Calculations on migration of the O interstitial in MoSi₂ in I4/mmm with RPBE on rescaled r2SCAN geometries (remark: not checked against measurements) yield an energy barrier to diffusion parallel to the (001) plane uncorrected for zero-point vibrations of 0.85 eV and a diffusion barrier in the (001) plane with r2SCAN zero-point correction of 0.82 eV.